Simulation summary

With HSE06 on r2SCAN geometries, we obtain for an O atom (bonded to 2 In and 1 Ga; 2.82 Å from the defect) at an O vacancy holding one H (charge -1; as H on metal; the missing O was bonded to 2 In, 1 Ga and 1 Zn; nearest metals Ga at 1.8 Å, Zn at 1.9 Å, In at 2.3 Å, In at 3.5 Å and In at 3.6 Å) in a-InGaZnO4 cooled at a rate of 270 × 10¹² K/s (remark: such values missed their lab check; a learned potential made the glass; metals trap two of the electrons, and in HSE06 such forms are almost never as stable as charge +1; includes a lasting rearrangement of the glass) a quadrupole coupling C_Q of ¹⁷O of 5.88 MHz.